{"formula": "tetragonal Y5Pt2Bi", "sg": "I4/mcm, #140", "xc": "DFT (r2SCAN)", "reflectance dip wavelength [nm]": 520, "dip reflectance [%]": 35}